First-principles data

formula & symmetry & case & theory & calculated bandgap [eV] \\
\hline
Au5 Fe1 Pd6 & No. 65 & (010) surface, 6.0 Å film & r2SCAN & 0.00 \\